RPBE gives the complex formed by a selenium vacancy and phosphorus replacing selenium (V<sub>Se</sub>–P<sub>Se</sub>) in 2H-tungsten diselenide (2H structure, cell fixed at measured values, net charge 0, local symmetry C_3v) a mean distance from P to 3 W neighbours (for the defect's P) of 2.374 Å.